Calculated properties

| Crystal | Symmetry | System | measured | Method | Remark | Result |
|---|---|---|---|---|---|---|
| Cs2RbGaF6 | Fm-3m | - | a = 9.129 Å (cubic Fm-3m) | r2SCAN meta-GGA | - | lattice parameter a 9.155 Å |
| V2W | Fd-3m, cubic | - | - | r2SCAN meta-GGA | - | lattice parameter a 6.960 Å |
| Sb2SnTe4 | R-3m, rhombohedral | Bi_Sn center, site fraction 1/4 | - | r2SCAN+rVV10 | - | lattice parameter a 4.372 Å; length of lattice vector c 41.49 Å; average distance from the dopant site to its 6 nearest neighbors 3.153 Å; atomic volume change ΔΩ/Ω0 0.370 % |
| MoNiPdPt | P4mm, tetragonal | - | - | r2SCAN meta-GGA | - | lattice parameter a 2.722 Å; length of lattice vector c 7.545 Å |
| O4TaTi | Cmm2, orthorhombic | Pt_Ti center (site 2 of 3), site fraction 1/6 | - | r2SCAN meta-GGA | - | lattice parameter a 6.689 Å; b lattice parameter 6.672 Å; length of lattice vector c 9.195 Å; average distance from the dopant site to its 6 nearest neighbors 2.229 Å; atomic volume change ΔΩ/Ω0 0.981 % |
| corundum-type O3V2 | - | Mn_V center, 25% Mn substitution | - | r2SCAN meta-GGA | - | lattice parameter a 5.036 Å; length of lattice vector c 13.79 Å; average distance from the dopant site to its 6 nearest neighbors 2.124 Å; atomic volume change ΔΩ/Ω0 0.917 % |
| MnS | I-4m2, tetragonal | - | - | r2SCAN meta-GGA | - | lattice parameter a 3.947 Å; length of lattice vector c 5.468 Å |
| InAl5PAs5 | P3m1 | - | - | r2SCAN meta-GGA | - | lattice parameter a 4.027 Å; length of lattice vector c 19.95 Å |
| InNb2 | I4/mmm, tetragonal | Ta_Nb center, site fraction 1/18 | - | r2SCAN meta-GGA | - | lattice parameter a 3.499 Å; length of lattice vector c 9.469 Å; average distance from the dopant site to its 14 nearest neighbors 3.119 Å; atomic volume change ΔΩ/Ω0 -0.054 % |
| Ga3La4Ni | Pmm2, orthorhombic | - | - | r2SCAN meta-GGA | - | lattice parameter a 4.326 Å; b lattice parameter 4.599 Å; length of lattice vector c 10.64 Å |
| EuHBr | P4/nmm | S substituting for Br, 1 in 8 | - | DFT (PBEsol) | - | lattice parameter a 4.032 Å; length of lattice vector c 7.006 Å; average distance from the dopant site to its 9 nearest neighbors 2.947 Å; atomic volume change ΔΩ/Ω0 -1.956 % |
| CrTa2 | I4/mmm, tetragonal | - | - | r2SCAN meta-GGA | - | lattice parameter a 3.123 Å; length of lattice vector c 9.728 Å; density 14.48 g/cm^3; average nearest-neighbor distance 2.670 Å; shortest nearest-neighbor distance 2.670 Å |
| Al4C5Zr2 | C2/m, monoclinic | Mo_Zr center, site fraction 1/6 | - | r2SCAN meta-GGA | - | lattice parameter a 5.752 Å; b lattice parameter 3.321 Å; length of lattice vector c 13.77 Å; average distance from the dopant site to its 6 nearest neighbors 2.312 Å; atomic volume change ΔΩ/Ω0 -1.487 % |
| cubic Mn2RuSn | F-43m, cubic | Ge_Sn center, site fraction 1/8 | - | r2SCAN meta-GGA | doubtful: the run may have ended in a false, metastable or unconverged electronic or spin state | lattice parameter a 6.283 Å; average distance from the dopant site to its 8 nearest neighbors 2.616 Å; atomic volume change ΔΩ/Ω0 -1.258 % |
| full-Heusler Co2GeMn | - | Zn_Co center, site fraction 1/16 | - | r2SCAN meta-GGA | - | lattice parameter a 5.733 Å; average distance from the dopant site to its 8 nearest neighbors 2.573 Å; atomic volume change ΔΩ/Ω0 2.539 % |
| Nb2Sn3S7Se3 | Cm | - | - | r2SCAN+D3(BJ) | - | lattice parameter a 13.56 Å; b lattice parameter 3.609 Å; length of lattice vector c 14.52 Å; density 4.698 g/cm^3; average nearest-neighbor distance 2.519 Å; interaxial angle β in the conventional cell 93.45 deg |
| Cl3TlZn | Cc, monoclinic | Te_Cl center (site 2 of 3), site fraction 1/18 | - | HSE06 hybrid DFT | - | lattice parameter a 8.267 Å; b lattice parameter 11.54 Å; length of lattice vector c 7.101 Å; average distance from the impurity site to its closest neighbour 2.576 Å; atomic volume change ΔΩ/Ω0 2.634 % |
| MgSn4Te5 | C2/m, monoclinic | In_Sn center (site 2 of 2), site fraction 1/12 | - | DFT (PBEsol) | - | lattice parameter a 7.604 Å; b lattice parameter 4.395 Å; length of lattice vector c 18.16 Å; average distance from the dopant site to its 6 nearest neighbors 3.137 Å; atomic volume change ΔΩ/Ω0 -0.285 % |
| bixbyite In2O3 | Ia-3, cubic | Ge_In center (site 1 of 2), site fraction 1/16 | - | r2SCAN meta-GGA | - | lattice parameter a 10.12 Å; average distance from the dopant site to its 6 nearest neighbors 1.950 Å; atomic volume change ΔΩ/Ω0 -1.095 % |
| CaCuO4Pt | Imma, orthorhombic | - | - | r2SCAN meta-GGA | - | lattice parameter a 5.979 Å; b lattice parameter 6.289 Å; length of lattice vector c 9.522 Å |
| K2H2FeOF5 | C2/c | Cs substituting for K, 1 in 8 | - | r2SCAN meta-GGA | - | lattice parameter a 9.797 Å; b lattice parameter 7.864 Å; length of lattice vector c 7.980 Å; average distance from the dopant site to its 7 nearest neighbors 2.961 Å; atomic volume change ΔΩ/Ω0 2.674 % |
| Au3Ba4 | P-1, triclinic | Hf_Ba center (5-fold site), site fraction 1/20 | - | r2SCAN meta-GGA | - | lattice parameter a 4.734 Å; b lattice parameter 8.150 Å; length of lattice vector c 8.860 Å; average distance from the dopant site to its 5 nearest neighbors 2.763 Å; atomic volume change ΔΩ/Ω0 -2.785 % |
| Cs2TiF6 | Fm-3m | V substituting for Ti, 1 in 4 | - | r2SCAN meta-GGA | - | lattice parameter a 9.022 Å; average distance from the dopant site to its 6 nearest neighbors 1.848 Å; atomic volume change ΔΩ/Ω0 -0.386 % |
| HfTaB4 | P6/mmm | V substituting for Hf, 1 in 4 | - | r2SCAN meta-GGA | - | lattice parameter a 3.088 Å; average distance from the dopant site to its 12 nearest neighbors 2.452 Å |